Formula  Symmetry  Case  Method  Remark  Highest zone-center phonon [cm⁻¹]
B2AsSb  P3m1  -0.8% biaxial strain in the (0001) plane  GGA-PBEsol  without LO-TO splitting  678
AgLiF$_{2}$  Pmn2$_{1}$  -  GGA-PBE  without LO-TO splitting  482
Ga$_{6}$HfNb  C2/m  -  PET-MAD-S 1.6 (machine-learned potential)  without LO-TO splitting  239
ordered GaP$_{0.5}$As$_{0.5}$  P3m1  -  GFN1-xTB (tight binding)  without LO-TO splitting  327
ZnCl$_{2}$  -  sheet  SCAN  doubtful; without LO-TO splitting  254
PtNiSi  P63/mmc  -  SevenNet-l3i5 (machine-learned potential)  without LO-TO splitting  383
Ta2NbC3  I4/mmm  -  GGA-PBEsol  without LO-TO splitting  630
hcp Ag  P6$_{3}$/mmc  -  r²SCAN  without LO-TO splitting  161